AlB2N3 (Cc), (010)-oriented surface, 8.0 Å film / r²SCAN / ionization energy 5.46 eV
Al8AsP3Bi4 (R3m) / PET-MAD-S 1.6 (machine-learned potential) / compression modulus 56 GPa
Pt2Mo-type VNi2 (Immm), (001) surface, 7.5 Å film / PBEsol / work function Φ 5.01 eV
corundum-type Ga2O3, (0001)-oriented surface, 6.7 Å film / PBEsol / mean nearest-neighbor separation 1.868 Å / distance between the top and bottom atomic planes of the slab 4.513 Å / closest atom–atom distance 1.783 Å
TiSiC2 (P3m1), V_C× defect (next to 3 Si and 1 Ti), under -1.5% of biaxial strain in the (0001) plane (on the ordered crystal's own axes), 32-atom cell, from the pure elements / SevenNet-0 (machine-learned potential) / E_form 2.23 eV
Fe2SbAsS2 (P-1), (001) surface, 10.8 Å film / SCAN (remark: doubtful) / ionization energy 4.94 eV
L12 Fe3Ni (Pm-3m), (111)-oriented surface, 8.0 Å film / PBEsol / work function Φ 5.12 eV
ordered Ga0.5Al0.5N (P3m1) / PBE0@PBE / calculated largest eigenvalue gap in the neighborhood of the Fermi level 4.409 eV / calculated energy gap between occupied and unoccupied states 4.409 eV